cadmium(II) sulfate (Cmcm) by r2SCAN meta-GGA → cell length a 5.346 Å, cell length b 8.223 Å, lattice parameter c 7.178 Å
(001)-oriented CoCr$_{2}$Se$_{4}$ surface (C2/m), d$_{slab}$ = 5.4 Å by DFT (PBEsol) (remark: doubtful: the cells may differ in a second way, such as a distortion that only some of them made, so their differences needn't come from the stated change) → net magnetic moment μ 0.23 μ_B/atom
K$_{3}$ScTa$_{2}$O$_{9}$ (P$\bar{3}$m1) by WC (remark: doubtful: it includes the strain energy of another functional's geometry) → formation energy from the elements -2.50 eV per atom
(11$\bar{2}$0)-oriented MgZnGa surface (P$\bar{6}$m2), d$_{slab}$ = 13.0 Å by r2SCAN meta-GGA → average nearest-neighbor distance 2.661 Å, extent of the slab's atomic coordinates along the surface normal 11.23 Å, shortest interatomic distance 2.500 Å
(110)-oriented RhNi$_{4}$ surface (I4/mmm), d$_{slab}$ = 7.2 Å by optPBE-vdW (remark: doubtful: it includes the strain energy of another functional's geometry) → surface energy σ 2.20 J m⁻²
(001)-oriented BaPd$_{4}$B surface (Pnma), d$_{slab}$ = 6.0 Å by v2-sregTM → workfunction 2.95 eV
YZnAsO (R$\bar{3}$m) by SOGGA (remark: doubtful: it includes the strain energy of another functional's geometry) → formation energy from the elements -1.81 eV per atom
Bi$_{6}$S$_{11}$I (C2/m), dopants close together by r2SCAN+D3(BJ) → E$_{int}$ of the pair (< 0 for attraction) -1.599 eV